Calculated properties

Sr5Zn2Sn in I4/mcm was studied in DFT-r2SCAN, where its states at Fermi level with spin-orbit coupling equals 0.73 per eV per atom. Within DFT-r2SCAN, BaIr4Ga6 in P-6m2, no. 187 is found to have a states at Fermi level with spin-orbit coupling of 0.38 per eV per atom.